{"compound": "cubic tantalum", "space_group": "Im-3m", "method": "SevenNet-0 (machine-learned potential)", "longitudinal sound velocity v_l (polycrystalline) [km/s]": 3.598, "shear sound speed (polycrystalline) [km/s]": 0.811, "elastic-constant Debye temperature T_D [K]": 104.7, "experiment": "longitudinal speed of sound = 4.16 km/s (300 K, Hill average of single-crystal elastic constants), transverse speed of sound = 2036 m/s (293 K), Debye temperature = 245 K (bcc, 298 K)"}